DFT results

When Ba4Zn2Sb3P (Cm, no. 8) is calculated with r²SCAN+rVV10, the V/N is 33.7 A^3/atom.